With r2SCAN+rVV10, we obtain for BaPbO3 (Pnma) an elongation ratio of the Wulff shape of 1.67, a Wulff shape flatness of 1.018, an area-weighted mean surface energy from the Wulff construction of 0.81 J/m², a formation energy of a 5 nm nanoparticle of -1.758 eV/atom and a sphericity of the Wulff shape of 0.91.
With r2SCAN meta-GGA, we obtain for Ni5Ir4 (I4/mmm) an elongation ratio of the Wulff shape of 1, a Wulff shape flatness of 1.03, a fractional area of the dominant set of symmetry-equivalent faces on the Wulff polyhedron of 67 %, an area-weighted mean surface energy from the Wulff construction of 2.32 J/m², a formation energy of a 5 nm nanoparticle of 0.247 eV/atom and a sphericity of the Wulff shape of 0.92.
Calculations on Nb₄SiC₃ (P6₃/mmc) with r2SCAN meta-GGA yield an elongation ratio of the Wulff shape of 1.16, a Wulff shape flatness of 1, a fractional area of the dominant set of symmetry-equivalent faces on the Wulff polyhedron of 33 %, an area-weighted mean surface energy from the Wulff construction of 2.17 J/m², a formation energy of a 5 nm nanoparticle of -0.398 eV/atom and a sphericity of the Wulff shape of 0.95.
With r2SCAN+rVV10, we obtain for Cu₂HgSnTe₃Se (Cm) an elongation ratio of the Wulff shape of 1.02, a Wulff shape flatness of 1.08, an area-weighted mean surface energy from the Wulff construction of 0.46 J/m², a formation energy of a 5 nm nanoparticle of -0.094 eV/atom and a sphericity of the Wulff shape of 0.96.